Calculated properties

Mg2Y2O5 [P63/mmc], on the lattice of Mg2Sc2O5 / DFT-PBEsol (remark: doubtful) / harmonic average of the effective mass of holes over crystal directions 1.372 mₑ